We ran WC on Mo₃PtSe₂S₂Te₄ [Cm] (remark: doubtful: it includes the strain energy of another functional's geometry) and found that its energy of mixing from Mo3PtS4Te4 and Mo3PtSe4Te4 in the R3m structure is 4.699 meV/atom.